DFT-PBEsol predicts that lithium bismuth oxide (LiBiO$_3$) (space group R$\bar{3}$) (using the LiNbO$_3$ cell parameters) has a computed smallest direct gap of 1.509 eV. When unstrained LiBiO3 (Pccn) is measured, the optical gap is 1.63 eV (diffuse reflectance).